[r²SCAN+rVV10] Br8 K1 Rb4 Tl3 (space group No. 166): hull distance = 18 meV atom⁻¹, cohesive energy (E_coh) = 3.03 eV per atom, density = 4.47 g/cm3, formation energy with SOC = -1.546 eV per atom
[r2SCAN meta-GGA] TiPd6Au5 (space group Cmmm): cell volume per atom = 15.9 Å^3/atom
[r2SCAN meta-GGA] Fr(NH3)NH2 (space group Pnma): hull distance = 0.0 meV atom⁻¹, density = 4.24 g/cm3, formation energy with SOC = -0.368 eV per atom
[r²SCAN+rVV10] C₉H₁₁Cu₂N₁₅ (space group No. 2): modulus of rigidity (G) = 7.8 GPa, Young modulus = 20.7 GPa, Poisson's ratio = 0.33, density = 1.98 g/cm3, hydrostatic bulk modulus = 15.3 GPa, universal anisotropy index A^U = 4.6
[r²SCAN+rVV10] C₁₁H₁₆N₂O₂S (space group No. 2): C–H nearest-neighbor distance = 1.08 Å, C–C nearest-neighbor distance = 1.39 Å, C–N nearest-neighbor distance = 1.40 Å, O–S nearest-neighbor distance = 1.44 Å
[r2SCAN meta-GGA] Ba2Pd4Ga3Ge (space group P-4m2): unscreened intraband plasma energy = 4.24 eV, minimum principal-axis bare plasma energy ħω_p,min = 2.40 eV, first (lowest) plasmon energy = 11.51 eV, −ε′/ε″ (633 nm) = 0.88, absorptance averaged over the solar spectrum in the opaque limit = 32 %, luminous transmittance T_lum for a 10 nm thin film = 39 %
[HSE06 hybrid DFT] PbGaPuO5 (space group C2/c): calculated smallest valence-to-conduction band separation at the same k-point = 2.28 eV
[r²SCAN+rVV10] Ag2 Na2 Pa1 Te4 (space group No. 12): formation energy from the elements = -0.80 eV per atom
[r²SCAN+rVV10] Ba1 Te3 V1 (space group No. 36): V–Te nearest-neighbor distance = 2.60 Å, Ba–Te nearest-neighbor distance = 3.66 Å
[r2SCAN meta-GGA] Co1 Ir1 Pt1 Ti1 (space group No. 47): Ti 3d partial density of states at the Fermi level per eV per Ti atom = 0.41, Co 3d partial density of states at the Fermi level per eV per Co atom = 0.51, Ir 5d partial density of states at the Fermi level per eV per Ir atom = 0.31, Pt 5d partial density of states at the Fermi level per eV per Pt atom = 0.16
[r²SCAN+rVV10] Cl4 In2 Sr1 (space group No. 12): Bader volume averaged over Sr sites = 18.6 Å3, Bader volume averaged over In sites = 29.8 Å3, Bader volume averaged over Cl sites = 34.3 Å3
[r2SCAN meta-GGA] Al1 Au6 Ge1 (space group No. 139): resistivity–mean free path product along the worst axis = 14.3 ×10⁻¹⁶ Ω m²
[r2SCAN meta-GGA] Co2 Ni5 Pd2 (space group No. 12): formation energy from the elements = 0.03 eV per atom
[r2SCAN meta-GGA] Co2 Ir1 Pt1 (space group No. 166): optical reflectivity R at 450 nm = 65 %, optical reflectivity R at 550 nm = 68 %, optical reflectivity R at 633 nm = 69 %, optical reflectivity R at 650 nm = 69 %
[r2SCAN meta-GGA] La3 Pt1 Si2 (space group No. 62): net spin moment = 0.14 Bohr magnetons per atom
[r²SCAN with spin–orbit coupling] Li1 Rb3 S6 Th2 (space group No. 12): SOC-corrected r2SCAN band gap = 3.23 eV